Computed values

[r2SCAN+rVV10] α-cristobalite SiO2(101) with 4.9 single Si-OH groups per nm², reaction O-AlMeCl* + O3 → O-AlCl(CH2-OOOH)* (oxidant's insertion; following O-H* + AlMe2Cl → O-AlMeCl* + CH4; the grafted Al is bonded to one O and one OH of the surface), 1.63 nm² supercell (remark: not checked against measurements): E_ads before reaction (negative = bound) = -0.42 eV, reaction energy relative to the separated reactants = -2.16 eV, ΔE_rxn from the separated reactants to the product, at the most favourable site found = -2.33 eV